At the HSE06 level, Ca1 O5 V2 in P2<sub>1</sub>/m shows a lattice parameter along the a axis of 3.563 angstrom, a lattice parameter b of 11.31 angstrom and a length of lattice vector c of 5.008 angstrom.

According to r²SCAN, Co4 Cu1 Fe1 Pd6 in Pmm2 (remark: doubtful: the k-mesh, or the interpolation on it, may be too coarse) has a lattice parameter along the a axis of 2.708 angstrom and a lattice parameter b of 5.422 angstrom.

At the PBEsol level, a Fe-on-Mo substitution in Mo2 Nb1 Pt1 in P4<sub>2</sub>/mmc (site fraction 1/16) shows a lattice parameter along the a axis of 4.992 angstrom, a length of lattice vector c of 5.019 angstrom, an average nearest-neighbor distance at the 14-coordinate dopant site of 2.881 angstrom and a relative change in mean atomic volume of -0.752 %.

According to r2SCAN+D3(BJ), Y substituting for Ti in TiGeSe6 in P-1 (1 in 4) has a lattice parameter along the a axis of 3.653 angstrom, a lattice parameter b of 6.964 angstrom, a length of lattice vector c of 16.23 angstrom, an average nearest-neighbor distance at the 8-coordinate dopant site of 2.851 angstrom and a relative change in mean atomic volume of 4.060 %.

According to r²SCAN, an In-on-Sc substitution in NaCl-type scandium monosulfide (site fraction 1/27) has a lattice parameter along the a axis of 5.237 angstrom, an average nearest-neighbor distance at the 6-coordinate dopant site of 2.753 angstrom and a relative change in mean atomic volume of 1.682 %.

At the r²SCAN level, Ca1 Sr1 Te4 in P4/nbm shows a lattice parameter along the a axis of 6.975 angstrom and a length of lattice vector c of 8.248 angstrom.

At the PBEsol level, Al1 Mn6 Sn5 Zr1 in P-6m2 shows a lattice parameter along the a axis of 5.266 angstrom and a length of lattice vector c of 8.731 angstrom.

At the r²SCAN level, Au1 Pd5 in C2/m shows a lattice parameter along the a axis of 4.829 angstrom, a lattice parameter b of 8.358 angstrom, a length of lattice vector c of 4.838 angstrom, a mass density of 13.15 g/cc, a mean nearest-neighbour distance of 2.778 angstrom and a cell angle beta (conventional cell) of 109.4 deg.

At the r²SCAN level, Cu2 Ni7 in P-31m shows a lattice parameter along the a axis of 4.282 angstrom and a length of lattice vector c of 6.069 angstrom.

According to r²SCAN, a Fe-on-Rh substitution in skutterudite rhodium triarsenide (site fraction 1/8) has a lattice parameter along the a axis of 8.463 angstrom, an average nearest-neighbor distance at the 6-coordinate dopant site of 2.352 angstrom and a relative change in mean atomic volume of -1.270 %.

According to r²SCAN, Sb substituting for Si in SrAg2SiTe4 in I222 (1 in 4) has a lattice parameter along the a axis of 7.523 angstrom, a lattice parameter b of 7.900 angstrom, a length of lattice vector c of 8.536 angstrom, an average nearest-neighbor distance at the 4-coordinate dopant site of 2.838 angstrom and a relative change in mean atomic volume of 2.252 %.

At the r²SCAN level, a Si-on-N substitution in copper(I) nitride (Cu<sub>3</sub>N) in Pm-3m (11.1% Si-doped) shows a lattice parameter along the a axis of 3.846 angstrom, an average nearest-neighbor distance at the 6-coordinate dopant site of 2.215 angstrom and a relative change in mean atomic volume of 3.696 %.

At the r²SCAN level, an Al-on-Mg substitution (12-fold site) in La1 Mg8 Zn4 in C2/m (site fraction 1/16) shows a lattice parameter along the a axis of 11.16 angstrom, a lattice parameter b of 9.807 angstrom, a length of lattice vector c of 5.433 angstrom, an average nearest-neighbor distance at the 12-coordinate dopant site of 2.999 angstrom and a relative change in mean atomic volume of -1.450 %.

According to r²SCAN, Mg14ZrNi in P-6m2 has a lattice parameter along the a axis of 6.273 angstrom and a length of lattice vector c of 9.959 angstrom.

According to r²SCAN, an Ag-on-Al substitution in copper aluminum telluride (CuAlTe<sub>2</sub>) in I-42d (6.25% Ag-doped) has a lattice parameter along the a axis of 6.044 angstrom, a length of lattice vector c of 12.02 angstrom, an average nearest-neighbor distance at the 4-coordinate dopant site of 2.730 angstrom and a relative change in mean atomic volume of 0.173 %.

According to r²SCAN, an Au-on-Pb substitution (site 3 of 5) in Cd1 Pb5 Se3 Te3 in Pmm2 (site fraction 1/10) has a lattice parameter along the a axis of 4.421 angstrom, a lattice parameter b of 6.160 angstrom, a length of lattice vector c of 13.39 angstrom, an average nearest-neighbor distance at the 6-coordinate dopant site of 3.010 angstrom and a relative change in mean atomic volume of -2.848 %.